HSE06 run on zinc-blende gallium(III) phosphide, zirconium substitutional on gallium, ground-state structure at each charge state q (remark: not checked against measurements) finished: triply degenerate eigenvalue of the elastic dipole tensor (q = +1, EF = Ev, > 0 for dilatation of the crystal) = 7.5 eV